PET-OMAD-S (machine-learned potential) gives InGaP2 [P3m1] an elastic stiffness c44 of 29.53 GPa, a polycrystalline Poisson's ratio ν (Hill average) of 0.286, a Vickers hardness predicted by an empirical model of 5.216 GPa, a longitudinal wave velocity of the polycrystalline aggregate of 5.066 km s⁻¹, an aggregate shear-wave velocity V_S of 2.771 km s⁻¹ and a Debye characteristic temperature from elastic data of 324.7 K.
TPSS predicts that Al3PAsSb [Imm2] (remark: doubtful: it includes the strain energy of another functional's geometry) has an E_f of -0.4 eV atom⁻¹.